DFT results

r2SCAN ΔSCF on r2SCAN+rVV10 geometries predicts that a surface Zr atom (bonded to 6 O, and to N of the adsorbate; 0.9 Å below the adsorbate-free surface's top heavy atom; one of 2 alike) beside intact adsorbed Sn(NMe2)4 on bare monoclinic ZrO2(-111) (coverage 0.75 per nm²) (remark: its lab check passed, but had no case like this; its calibration, in a metal, may not carry over; less sure, as electrons probably drifted into a level that the hole pulls down; less sure for a transition metal in a compound) has a Zr 3d5/2 core-level binding energy (CLBE, from the surface's pre-adsorption vacuum level, aligned to one measured peak) of 186.45 eV.